Computed values

Calculations on one impact of a neutral 35 eV Ar atom on rearranged form of amorphous Si3N4 with NH2 and NH (incident along the normal, aimed at a point 0.1 Å from the highest Si atom, on a line that passes 0.60 Å from H 0.7 Å above the top and 0.66 Å from N at the top, slab at 0 K) with RPBE on r2SCAN geometries (remark: not checked against measurements; a longer run might end differently; one trajectory, not a mean; a learned potential made the glass) yield a lasting energy change (of the relaxed slab and whatever left it, at rest, over the untouched slab and the free projectile) of 3.90 eV.